Q: What does ωB97M-V//r2SCAN+rVV10 give for COS on partially silylated alpha-cristobalite SiO2(101) with 2.4 OSiMe3 and 2.4 OH per nm² (coverage 0.61 per nm², reacted: C2H3SO (with CH3 from the surface, on Si)) (remark: not checked against measurements; one of several forms of this termination; other products may be lower)?
A: The reactive adsorption energy from the gas (negative if exothermic) is -0.91 eV.

Task: estimate the RPBE on rescaled r2SCAN geometries result for a freestanding [110]-oriented nanowire, 1.09 nm in diameter, of cubic Ta (space group No. 229) (24 atoms per repeat) (remark: functionals differ widely on its moments).
Answer: density of states at the Fermi level 1.33 states/(eV atom)

Task: estimate the DLPNO-CCSD(T)/CBS//B3LYP-D4 plus ωB97M-V/SMD solvation with no outer waters and a literature proton hydration energy result for C3H8NO2S⁺ = C3H7NO2S + H⁺ in aqueous solution (ligand, in any protonation state: L-cysteinate) (remark: the same calculation in ωB97M-V/SMD missed its lab check; the method's mean absolute error on like measurements is 3.2 log units).
Answer: pKa at 25 °C 1.5

Task: estimate the harmonic transition-state theory on RPBE//rev-vdW-DF2 result for the dissociation of adsorbed BH2Cl into adsorbed BH2 and Cl on Mo(111).
Answer: log10 of the forward rate constant in s⁻¹ (200 °C) 12.4, log10 of the forward rate constant in s⁻¹ (300 °C) 12.5, log10 of the forward rate constant in s⁻¹ (400 °C) 12.5, log10 of the backward rate constant in s⁻¹ (300 °C, per site at unit coverages) 2.6 and log10 of the reaction probability per collision from the gas (300 °C) 0.0

Task: estimate the r2SCAN ΔSCF result for a Si–Si defect pair (Si_Ga–Si_Ga) in monoclinic InGaZnO4 (space group No. 10) (Ga and Zn ordered in rows, charge +2, atom: O with 1 Si at 1.63 Å and 2 Zn at 2.00 Å, 1.6 Å from the defect) (remark: such values missed their lab check).
Answer: core-level O 1s binding-energy shift (relative to the same site in the perfect crystal) 1.19 eV, core-level O 1s binding-energy shift (relative to the mean over O's sites in the perfect crystal) 1.27 eV, initial-state part of the O 1s shift (relative to the same site in the perfect crystal) 0.69 eV and final-state (screening) part of the O 1s shift (relative to the same site in the perfect crystal) 0.50 eV

Task: estimate the r2SCAN result for a near-interfacial V_Si center in a HfO2-on-Si(001) stack (3.1 Å into the Si from interface 1, the upper (001) face of Si against HfO2, at a site bonded to 4 Si) (remark: one site in one model; includes a wider rearrangement of the stack; the carrier is trapped on other atoms nearby; the same calculation in HSE06 missed its lab check).
Answer: effective correlation energy U (charge 0) 0.29 eV

Q: What does PBEsol ΔSCF on r2SCAN+rVV10 geometries give for an N atom (bonded to 2 C and Zr, and to Mg of the surface; one of 3 alike) of intact adsorbed ZrCp(NMe2)3 on MgO(100) (clean surface) (coverage 0.71 per nm²) (remark: not checked against measurements; a bond of the surface opens)?
A: The core-level N 1s binding-energy shift (relative to N bonded to 2 C and Zr in gaseous ZrCp(NMe2)3) is -0.62 eV.

Q: What does r2SCAN-D4/SMD//B3LYP-D4 give for the aqueous cleavage of the Ge-Ge bond of Ge(OGeH3)3-GeH3 (a cluster model of germanium under its native oxide) by OH⁻ (3 further explicit waters, etchant at 1 mol/L, associative path) (remark: this method missed its lab check; ωB97M-V's barriers for Ge and SiGe are far above those from measured etch rates)?
A: The Gibbs energy barrier at 25 °C (largest rise from the reactants or any minimum reached first) is 71.8 kJ/mol and the log10 of the Eyring rate per bond in s⁻¹ (25 °C, 1 mol/L of etchant) is 0.2.

Q: What does DD-r2SCAN give for a B–Co defect pair (B_Si–Co_i) in diamond cubic Si (space group No. 227) (in its lowest form at each charge)?
A: The lowest principal value of the elastic dipole (positive if it expands the crystal) (charge 0) is -10.5 eV, the middle principal value of the elastic dipole (positive if it expands the crystal) (charge 0) is -7.2 eV and the highest principal value of the elastic dipole (positive if it expands the crystal) (charge 0) is -7.2 eV.

Task: estimate the HSE06 on r2SCAN geometries result for an O atom (bonded to 3 In and 1 Ga; 2.79 Å from the defect) at an O vacancy (charge 0; the missing O was bonded to 4 In; nearest metals In at 1.7 Å, In at 1.9 Å, In at 2.4 Å, In at 2.7 Å and In at 3.5 Å) in a-In–Ga–Zn–O with cation ratio In:Ga:Zn = 4:1:1 (remark: such values missed their lab check; a learned potential made the glass).
Answer: quadrupole coupling C_Q of ¹⁷O 4.30 MHz

Q: What does r2SCAN + T-matrix and Boltzmann transport give for Ca on Si's site in 4H-SiC (space group P63mc) (4H polytype, quasi-cubic (k) Si site, charge +1, 3 unpaired electrons, no free-carrier scattering, 1e20 defects/cm³, averaged over directions) (remark: this method missed its lab check on dopants that give free carriers; the defect's scattering is probably a little low; leaves out scattering by the defect's spin or reorientation)?
A: The lattice thermal conductivity at 300 K (free paths limited by boundaries to 20 nm) is 23.8 W/(m K), the lattice thermal conductivity at 300 K (free paths limited by boundaries to 100 nm) is 48.7 W/(m K) and the lattice thermal conductivity at 300 K (free paths limited by boundaries to 1000 nm) is 79.1 W/(m K).

Q: What does PBE0-D3(BJ)//ωB97X-D3(BJ) give for the bimolecular gas-phase exchange NbCl5 + Al(C2H5)3 → Nb(C2H5)Cl4 + Al(C2H5)2Cl (remark: not checked against measurements)?
A: The transition-state enthalpy at 298 K (relative to the separated reactants, singlet path, step 2 of 2) is -74.0 kJ/mol.

Q: What does r2SCAN give for a peroxide-type STH defect (q = +2) in a-InGaZnO (In/Ga/Zn = 1/2/1) (on atoms within a few Å of an O site at the top of the valence band, originally bonded to Ga at 1.92 Å, Zn at 1.92 Å, Zn at 1.95 Å, In at 2.41 Å, Fermi level at the conduction band minimum, against the perfect film) (remark: a learned potential made the glass; not checked against measurements, and a related check on crystals missed; one site in one model)?
A: The formation energy (charge +2) is 2.32 eV.

Q: What does PBEsol give for In_3 on clean ZrN(100) (lowest form found, unreacted with the surface) (remark: the same calculation in r2SCAN+rVV10 missed its lab check)?
A: The binding energy per atom against isolated adatoms (positive if bound) is 0.34 eV, the energy to detach one atom as an isolated adatom is 0.39 eV and the binding energy per atom against free atoms (positive if bound) is 2.71 eV.

Q: What does r2SCAN on HSE06 geometries give for an O–O defect pair (O_i–O_i) in monoclinic HfZrO4 (space group No. 7) (polar orthorhombic phase, Hf and Zr in alternate (001) planes, charge -1, spin 1/2, about C1 symmetry, nucleus: O with 1 O at 1.43 Å, 1 Hf at 2.09 Å and 2 Zr at 2.14 to 2.82 Å, part of the defect, 2.75 Å from the atom with the most spin) (remark: this charge is never the stable one; in a test radical the isotropic part was over 25% off the all-electron value)?
A: The isotropic ¹⁷O hyperfine coupling a is 0.77 MHz and the axial ¹⁷O hyperfine coupling b (A∥ = a + 2b) is -0.28 MHz.

Q: What does r2SCAN+rVV10 give for ZnEt2 adsorbed on GaN(0001), with NH2 on three in four of the top Ga atoms and NH3 on the rest (coverage 0.95 per nm², intact) (remark: the slab has an unscreened polarization field)?
A: The net Bader charge on the adsorbate is -0.03 e and the vacuum level shift on adsorption is 0.23 eV.